Q: What does r2SCAN on r2SCAN+rVV10 geometries give for an isolated slab with 6 metal-atom layers built from bulk antipolar Pbca Hf<sub>0.5</sub>Zr<sub>0.5</sub>O<sub>2</sub> in the (100) orientation (indexed on a 10.0 × 5.2 × 5.1 Å cell, Hf and Zr in alternate planes, bare) (remark: not checked against measurements)?
A: The surface formation energy (mean of both faces) is 1.99 J m⁻², the E − E(bulk monoclinic P21/c) is 588.6 meV per cation, the bulk energy difference ΔE, parent phase minus monoclinic (P21/c) phase is 40.9 meV per cation and the size of the vacuum-level shift from one face to the other is 0.00 eV.

Task: estimate the HSE06 on r2SCAN+rVV10 geometries result for an isolated slab with 6 metal-atom layers built from bulk P42/nmc ZrO<sub>2</sub> in the (110) orientation (indexed on a 3.6 × 3.6 × 5.2 Å cell, with 1 × (O replaced by NH) on each face per 26 Å² cell) (remark: not checked against measurements; it may have no barrier to the lower form; only metastable).
Answer: surface formation energy (mean of both faces, relative to the crystal and free NH3 and H2O at 0 K) 2.35 J m⁻², E<sub>rel</sub> w.r.t. bulk monoclinic P21/c, NH<sub>3</sub>(g) and H<sub>2</sub>O(g) at 0 K 741.0 meV per cation and reaction energy ΔE per replacement of O with NH on the pristine film, consuming NH<sub>3</sub> and releasing H<sub>2</sub>O (negative if favourable) 0.928 eV

Q: What does r2SCAN+rVV10 give for a free-standing (101) film of 5 cation layers cut from tetragonal (P42/nmc) HfO2 (indexed on a 3.6 × 3.6 × 5.2 Å cell, 2×1 cell, bare) (remark: not checked against measurements)?
A: The surface formation energy (mean of both faces) is 1.56 J m⁻², the E − E(bulk monoclinic P21/c) is 562.0 meV per cation, the bulk energy difference ΔE, parent phase minus monoclinic (P21/c) phase is 127.8 meV per cation and the size of the vacuum-level shift from one face to the other is 0.00 eV.